Simulation summary

Crystal	Space group	Case	Theory	Remark	Computed band gap [eV]
tetragonal Ge2Si	I4/mmm	started as MoSi2 type	DFT-PBEsol	-	0.00
K2CaZrSe4	P2/m	-	optPBE-vdW	-	0.79
monoclinic AlSc3N4	C2/m	-	DFT-HSE06	-	1.34
tetragonal CdMgTe2	P-4m2	-	DFT-HSE06	-	2.27
orthorhombic Al2ZnCu3	Imma	-	TM	-	0.00
orthorhombic Zn3Mg2S2Se3	Imm2	+2% biaxial strain in the (010) plane, other dimensions held	vdW-DF2	-	1.70
NbW6Al	P4/mmm	-	PBEsol+DMFT	-	0.00
hexagonal Pb2Rh3Ba	P6/mmm	-	DFT-HSE06	-	0.00
monoclinic PbZn2SrTe4	P2/m	-	DFT-HSE06	doubtful: the gap is so narrow that the bands may be crossed or inverted	0.13
cubic Ta2Ca2O7	Fd-3m	+1.6% uniaxial strain along [111], other dimensions held	DFT-HSE06	-	3.74
super-tetragonal FeBiO3	-	-1.5% uniaxial strain along [100]	DFT-HSE06	-	3.00
trigonal ZnMnBa2O2SeS	P3m1	spins alternating (0001) planes	evGW0@r²SCAN	-	2.10
trigonal InB7P6As2	P3m1	-1.6% biaxial strain in the (0001) plane	SCAN	-	0.00
tetragonal Pd5PtAs	P4/mmm	+1.5% biaxial strain in the (001) plane	DFT-HSE06	-	0.00
rhombohedral YNaK2Cl6	R-3	-1.5% biaxial strain in the (0001) plane	DFT-PBEsol	-	5.39
monoclinic InMgAgTe3	Cm	-	DFT-HSE06	-	1.21